Calculated properties

LDA run on Au2 Hf1 Ti1 (P4mm), -2.25% biaxial strain parallel to (001) finished: density of states within about 0.2 eV of the Fermi level = 0.521 states/eV per atom, mean Fermi velocity = 4.517 10⁵ m/s, energy relative to the unstrained cell = 10.78 meV/atom, mean in-plane stress, positive in tension = -4.534 GPa
WC run on FeSi2 (Fm-3m) finished: density of states within about 0.2 eV of the Fermi level = 0.878 states/eV per atom, mean Fermi velocity = 4.073 10⁵ m/s
AM05 run on WC-type NbN, -2% [112̄0] uniaxial strain finished: density of states within about 0.2 eV of the Fermi level = 0.113 states/eV per atom, energy relative to the unstrained cell = 7.156 meV/atom, uniaxial stress, positive in tension = -11.17 GPa
LDA (VWN) run on Ag2 Sr1 Zn3 (P6/mmm), lattice fixed to that of SrAu₃Ag₂ finished: density of states within about 0.2 eV of the Fermi level = 0.483 states/eV per atom
HSE06 run on Al2 Sc3 Zn1 (P4/mmm), (110)-plane biaxial strain: +3%, cell clamped out of plane finished: density of states within about 0.2 eV of the Fermi level = 0.422 states/eV per atom, energy relative to the unstrained cell = 20.66 meV/atom, mean in-plane stress, positive in tension = 5.386 GPa
HISS run on Ge1 Ru5 (P2/m), +1% [010] uniaxial strain finished: density of states within about 0.2 eV of the Fermi level = 0.657 states/eV per atom, energy relative to the unstrained cell = 1.015 meV/atom, uniaxial stress, positive in tension = 2.663 GPa
HSE06 run on C3 Mo3 Ti2 W1 (P3m1) finished: density of states within about 0.2 eV of the Fermi level = 0.407 states/eV per atom
SCAN+rVV10 run on B19 TiPt, (001)-plane biaxial strain: +2%, cell clamped out of plane finished: density of states within about 0.2 eV of the Fermi level = 0.830 states/eV per atom, mean Fermi velocity = 3.564 10⁵ m/s, energy relative to the unstrained cell = 19.83 meV/atom, mean in-plane stress, positive in tension = 9.670 GPa
LDA run on Au1 Cu2 (Immm) finished: density of states within about 0.2 eV of the Fermi level = 0.272 states/eV per atom, mean Fermi velocity = 10.05 10⁵ m/s
TPSS run on Mn5 Sc1 (F4̄3m) (remark: not the ground state) finished: density of states within about 0.2 eV of the Fermi level = 1.736 states/eV per atom, spin polarisation near the Fermi level = -67.03 %, largest spin moment on one atom = 3.893 μB
mBEEF run on CsCl-type MnPd, -2% biaxial strain parallel to (110) (remark: not the ground state) finished: density of states within about 0.2 eV of the Fermi level = 0.478 states/eV per atom, spin polarisation near the Fermi level = -37.51 %, largest spin moment on one atom = 4.205 μB [measured: unstrained MnPd (P4/mmm): ordered moment = 4.4 μB (for Mn, neutron diffraction)]
LDA (VWN) run on SrAg2GaS4 (I-42m) finished: density of states within about 0.2 eV of the Fermi level = 0.352 states/eV per atom
r²SCAN-L run on TaMo5 (P2/m) finished: density of states within about 0.2 eV of the Fermi level = 0.512 states/eV per atom
LDA run on Ag1 Ba6 Pt1 (Amm2), lattice fixed to that of Ca₆PtAg finished: density of states within about 0.2 eV of the Fermi level = 0.897 states/eV per atom
optB88-vdW run on C2 Nb4 P1 Sn1 (P6̄m2) finished: density of states within about 0.2 eV of the Fermi level = 0.442 states/eV per atom
TM run on Ca2 Cu1 Ni2 (Immm) finished: density of states within about 0.2 eV of the Fermi level = 0.514 states/eV per atom